Crystal  Symmetry  Functional  Result  observed
RuIrO5  P21/c  r2SCAN+rVV10  E_form -0.94 eV/atom  -
MnTiO2  I41/amd  r2SCAN+U  E_form -2.23 eV/atom  -
B3 BeTe  -  r2SCAN+rVV10  theoretical density 5.06 g cm⁻³; ΔE vs. competing phases -461 meV/atom; cohesive energy per atom 3.66 eV/atom  density 5.09 g/cm³, cohesive energy 661 kJ/mol (heats of formation)
SrTcO3  C2/m  r2SCAN meta-GGA  E_form -2.29 eV/atom  -
BiGaO3  P4mm  r2SCAN meta-GGA  cell volume per atom 12.8 A^3/atom  -
TiGeO2  Cmmm  r2SCAN+U  E_form -2.28 eV/atom  -
CuTiO2  Pmma  r2SCAN+U  cell volume per atom 11.6 A^3/atom  -
Nb3S4  R-3  r2SCAN+rVV10  cell volume per atom 21.2 A^3/atom  -